First-principles data

Calculations on a gallium substitutional on indium (site 1 of 4) in In2AlAs3 in P1 (substituted fraction x = 1/12) with PET-OMAD-S (machine-learned potential) yield a ΔE_sub of -0.25 eV.